DFT results

According to r2SCAN+rVV10 shifted to the HSE06 gap, UTl2O2Cl4 in C2/m, monoclinic has an absorption threshold for vertical transitions at α = 1 μm⁻¹ of 3.74 eV, a computed offset of the absorption onset above the band gap of 0.26 eV, an absorption threshold for vertical transitions at α = 10 μm⁻¹ of 3.99 eV, a direct-transition absorption coefficient α(589 nm) of 0.00 per μm and a theoretical maximum power conversion efficiency of a 0.5 μm thick solar cell from direct absorption of 0.6 %. According to r2SCAN meta-GGA, Zn2Au5Cu2 in C2/m, monoclinic has an interband part of Im ε(ω) at a photon energy of 0.5 eV of 89, an interband part of Im ε(ω) at a photon energy of 0.75 eV of 73, an interband part of Im ε(ω) at a photon energy of 1 eV of 46, an interband part of Im ε(ω) at a photon energy of 1.25 eV of 24, an interband part of Im ε(ω) at a photon energy of 1.5 eV of 17 and an interband part of Im ε(ω) at a photon energy of 2 eV of 8.2. At the r2SCAN meta-GGA level, Cu5BaSi2 in Immm, orthorhombic shows a Ba 5d projected DOS at the Fermi level (states/eV per Ba atom) of 0.55, a Cu 3d projected DOS at the Fermi level (states/eV per Cu atom) of 0.087 and a Si 3p projected DOS at the Fermi level (states/eV per Si atom) of 0.33. According to r2SCAN meta-GGA, Ni2Sr2As2N in C2/m, monoclinic has a formation energy from the elements of -0.8 eV per atom.